## monoclinic HfO2, W_Hf-Sn_Hf complex, charge -2, spin 1, about C1 symmetry, nucleus: Sn with 4 O at 2.16 to 2.47 Å, part of the defect, 3.25 Å from the atom with the most spin
HSE06 results
Voronoi spin population of the atom: 0.003 electrons
s-projected spin magnetization within the atom's PAW sphere: -0.001 electrons
p-projected spin magnetization within the atom's PAW sphere: 0.003 electrons